With SOGGA11, we obtain for Co3Pd2 (space group R-3m) (spins alternating (11-20) planes) a mean density of states in a window of roughly ±0.4 eV centred on E<sub>F</sub> of 2.036 states/eV per atom and a maximum atom-resolved spin moment of 1.538 Bohr magnetons.

Calculations on In2Se (space group Pnnm) (at 4 GPa) with HSE06 hybrid DFT yield a mean density of states in a window of roughly ±0.4 eV centred on E<sub>F</sub> of 0.239 states/eV per atom.

With DFT (PBEsol), we obtain for In<sub>2</sub>Cu<sub>2</sub>Au<sub>7</sub> (space group Immm) a mean density of states in a window of roughly ±0.4 eV centred on E<sub>F</sub> of 0.308 states/eV per atom.

Calculations on Al<sub>2</sub>RhNiRu<sub>2</sub> (space group P4mm) (at 5 GPa) with DFT (PBEsol) yield a mean density of states in a window of roughly ±0.4 eV centred on E<sub>F</sub> of 0.845 states/eV per atom.

With r2SCAN meta-GGA, we obtain for C14 Cr<sub>2</sub>Ti (biaxial ε<sub>∥</sub> = -1.5%, (10-10) plane) a mean density of states in a window of roughly ±0.4 eV centred on E<sub>F</sub> of 0.658 states/eV per atom, an E<sub>strain</sub> of 6.542 meV/atom and a mean in-plane normal stress in the tension-positive convention of -5.389 GPa.

Calculations on AlFe<sub>3</sub>Ge<sub>2</sub> (space group P6/mmm) (in the ferromagnetic phase) with rMS-RPBEl yield a mean density of states in a window of roughly ±0.4 eV centred on E<sub>F</sub> of 0.468 states/eV per atom, a spin polarisation in the vicinity of the Fermi level of -46.81 % and a maximum atom-resolved spin moment of 1.648 Bohr magnetons.

With AM05, we obtain for RuHfGe (space group Pnma) (biaxial ε<sub>∥</sub> = +1%, (100) plane) a mean density of states in a window of roughly ±0.4 eV centred on E<sub>F</sub> of 0.430 states/eV per atom, an E<sub>strain</sub> of 3.712 meV/atom and a mean in-plane normal stress in the tension-positive convention of 3.687 GPa.

With DFT (PBEsol), we obtain for Sn<sub>2</sub>Co<sub>4</sub>CuMn (space group P4/mmm) a mean density of states in a window of roughly ±0.4 eV centred on E<sub>F</sub> of 0.982 states/eV per atom, a spin polarisation in the vicinity of the Fermi level of -18.60 % and a maximum atom-resolved spin moment of 3.019 Bohr magnetons.

Calculations on C<sub>4</sub>N<sub>5</sub>S<sub>3</sub> (space group P-1) (at 4 GPa) with HSE06+D3(BJ) yield a mean density of states in a window of roughly ±0.4 eV centred on E<sub>F</sub> of 0.115 states/eV per atom.

With SCAN+rVV10, we obtain for Nb6PdGa (space group P3) a mean density of states in a window of roughly ±0.4 eV centred on E<sub>F</sub> of 0.956 states/eV per atom.

Calculations on Ru<sub>2</sub>NbTa<sub>3</sub> (space group P1) with DFT (PBEsol) (remark: doubtful: the cells may differ in a second way, such as a distortion that only some of them made, so their differences needn't come from the stated change) yield a mean density of states in a window of roughly ±0.4 eV centred on E<sub>F</sub> of 0.735 states/eV per atom and a configurational energy (Amm2 ordering taken as zero) of -2.036 meV/atom.

With rev-vdW-DF2, we obtain for Al<sub>6</sub>RhRu<sub>5</sub> (space group Cmmm) a mean density of states in a window of roughly ±0.4 eV centred on E<sub>F</sub> of 0.670 states/eV per atom.